Calculated properties

## bare (010) surface of NiSi (space group Pnma, b < a and b < c), surface Ni atom (bonded to 4 Si, and to Cl of the adsorbate; 0.1 Å above the adsorbate-free surface's top heavy atom; one of 2 alike) beside intact adsorbed PCl3, θ = 0.89 nm⁻²
PBEsol ΔSCF on r²SCAN+rVV10 geometries results
remark: its lab check passed, but had no case like this; the thin slab distorts; the surface is metastable, as it has a lower form; its calibration, in a metal, may not carry over; at best metastable, as a reacted form is lower
Ni 2p3/2 BE (vs. EF, one-point calibration to experiment): 852.91 eV